DFT results

Crystal  Symmetry  Method  Result
SrCaV2O6  Pmc21  PBEsol+U  elastic stiffness C44 109 GPa; elastic stiffness C55 104 GPa; elastic stiffness C66 84.7 GPa
SrGeS<sub>2</sub>  Pm, monoclinic  r²SCAN  elastic stiffness C44 34.2 GPa; elastic stiffness C55 21.7 GPa; elastic stiffness C66 43.9 GPa; elastic stiffness C15 -7.4 GPa; elastic stiffness C25 -0.4 GPa; elastic stiffness C35 -6.7 GPa